## elementary step CH3OH* + * → CH3O* + H* on tetragonal WSi2(112) with Si termination
RPBE//rev-vdW-DF2 results
energy barrier for the surface reaction from the adsorbed initial state: 0.51 eV
transition-state energy relative to the gas-phase reactant: 0.30 eV

## N(CH3)3 loss from AlH(N(CH3)3)* to give AlH* + N(CH3)3* on iridium (111)
rev-vdW-DF2 results
remark: this method missed its lab check; a bond is so stretched that an adsorbate may be little more than its pieces; the barrier may be far too high, as the path may not begin at the reactant's lowest pose
energy barrier for the surface reaction from the adsorbed initial state: 1.39 eV